## Mo3Ir [Pm-3n], Au-for-Mo substitution (Au(Mo)), sublattice concentration 1/24
PBEsol results
near-Fermi-level density of states (DOS, window half-width ≈ 0.4 eV): 0.945 states/eV per atom

## Ta3WCo8 [P3m1]
rev-vdW-DF2 results
near-Fermi-level density of states (DOS, window half-width ≈ 0.4 eV): 1.459 states/eV per atom

## ZnCr2Te4 [Fd-3m]
PBEsol results
near-Fermi-level density of states (DOS, window half-width ≈ 0.4 eV): 0.233 states/eV per atom
spin polarization near E_F: 51.44 %
maximum spin magnetic moment on a single atom: 3.008 μB

## VPd3 [P63/mmc], In-for-Pd substitution (In(Pd)), sublattice concentration 1/18
r2SCAN+D3(BJ)-ATM results
near-Fermi-level density of states (DOS, window half-width ≈ 0.4 eV): 0.768 states/eV per atom
spin polarization near E_F: 56.89 %
total spin magnetic moment of the cell: 10.41 μB
maximum spin magnetic moment on a single atom: 1.815 μB

## Zr5In [P-62m]
r2SCAN+SOC results
near-Fermi-level density of states (DOS, window half-width ≈ 0.4 eV): 0.909 states/eV per atom

## Au7Sb3 [P-1], neutral Au on the Sb site (Au(Sb)) (10-fold site), 30 atoms/cell
r2SCAN results
near-Fermi-level density of states (DOS, window half-width ≈ 0.4 eV): 0.360 states/eV per atom

## SrPt3Al2 [P6/mmm], Si-for-Al substitution (Si(Al)), 8.33% Si doping
LAK results
near-Fermi-level density of states (DOS, window half-width ≈ 0.4 eV): 0.273 states/eV per atom

## La5Ir2Sb [Fmmm], In substituting for Sb, 1 in 4
HSE06 results
near-Fermi-level density of states (DOS, window half-width ≈ 0.4 eV): 0.757 states/eV per atom

## TaPt [P4/nmm]
r2SCAN results
near-Fermi-level density of states (DOS, window half-width ≈ 0.4 eV): 0.457 states/eV per atom

## CuZnO2 [P3m1]
r2SCAN results
near-Fermi-level density of states (DOS, window half-width ≈ 0.4 eV): 0.753 states/eV per atom

## MgZn3Ga2 [Immm], In-for-Mg substitution (In(Mg)), sublattice concentration 1/6
r2SCAN+rVV10 results
near-Fermi-level density of states (DOS, window half-width ≈ 0.4 eV): 0.274 states/eV per atom

## Mn5NiCo4 [P4/mmm]
r2SCAN results
near-Fermi-level density of states (DOS, window half-width ≈ 0.4 eV): 0.652 states/eV per atom
spin polarization near E_F: 68.41 %
maximum spin magnetic moment on a single atom: 3.474 μB

## ferrosoferric oxide [Fd-3m]
r2SCAN results
near-Fermi-level density of states (DOS, window half-width ≈ 0.4 eV): 0.474 states/eV per atom
spin polarization near E_F: -99.89 %
maximum spin magnetic moment on a single atom: 3.962 μB
expt.: ordered moment 3.82 μB (single crystal, for Fe, 298 K, A (tetrahedral) site, 1.2% Ti, room temperature uncertain)

## Y2Sc6O [Fm-3m]
r2SCAN results
near-Fermi-level density of states (DOS, window half-width ≈ 0.4 eV): 1.451 states/eV per atom

## TaWS3Se [Cm], Sb-for-Ta substitution (Sb(Ta)), 16.7% Sb doping
r2SCAN+D3(BJ) results
near-Fermi-level density of states (DOS, window half-width ≈ 0.4 eV): 0.290 states/eV per atom

## IrCuZn6 [Pmm2], neutral Cu vacancy defect (v(Cu)), 32 atoms/cell
r2SCAN results
near-Fermi-level density of states (DOS, window half-width ≈ 0.4 eV): 0.296 states/eV per atom